Computed values

compound  space group  case  theory  vacuum work function [eV]
Ni₂SnTe₂  P6₃/mmc  sheet, 3-layer-thick film  DFT-LDA  5.1
IrCu  -  (110) film, t_film ≈ 8 Å, surface ∥ parent {110}_tet, Ag replacing the outermost Cu  DFT (PBEsol)  5.2
Sc₅Ir₄Ga(110) surface  P4/mmm  thickness t = 9.1 Å  DFT (PBEsol)  4.1
Ir₄Rh(110) surface  I4/m  thickness t = 8.5 Å  DFT (PBEsol)  5.2
NbWTe₄  Cm  sheet, 1-layer slab  DFT-LDA  5.3
CaMnFeSi₂(100) surface  I4̄m2  thickness t = 3.8 Å  hybrid DFT (HSE06)  3.5
Sc₃IrGa₂Al₃(101̄0) surface  P6̄2m  thickness t = 11.5 Å  DFT (PBEsol)  3.6
NbWS₂Te₂  -  sheet  DFT (PBEsol)  4.9